Calculations on C₄H₂S₄ in No. 1 with HSE06+D3 yield a heat of formation of 0.2 eV/atom.
Calculations on VNaF₆ in No. 148 with r²SCAN+rVV10 yield a mass density of 3.29 g cm⁻³, an energy relative to competing phases of 31 meV atom⁻¹ and an atomization energy per atom of 4.45 eV/atom.